Calculations on half-Heusler HfPtPb (F-43m) with DFT-LDA (remark: doubtful: it includes the strain energy of another functional's geometry) yield a formation energy of -0.70 eV per atom. With vdW-DF2, we obtain for MnCu4S5 (I-4) (remark: doubtful: it includes the strain energy of another functional's geometry) a formation energy of -0.36 eV per atom. Calculations on Ge2SeTe (Pmc21, No. 26) with SCAN (remark: doubtful: it includes the strain energy of another functional's geometry) yield a formation energy of -0.07 eV per atom. Calculations on Co3Si (Cmcm, No. 63) with PET-OMat-S (machine-learned potential) yield a formation energy of -0.33 eV per atom. With optB88-vdW, we obtain for Ti2Pd2GaBi (I-42d) (remark: doubtful: it includes the strain energy of another functional's geometry) a formation energy of -0.40 eV per atom. With vdW-DF-C09, we obtain for ZnHg3Te4 (P-43m) (remark: doubtful: it includes the strain energy of another functional's geometry) a formation energy of -0.11 eV per atom. With SevenNet-0 (machine-learned potential), we obtain for Ni10TiTa (C2/m, No. 12) a formation energy of -0.30 eV per atom. Calculations on CuCa3N2O (P4/mmm, No. 123) with r²SCAN+rVV10 yield a formation energy of -1.46 eV per atom.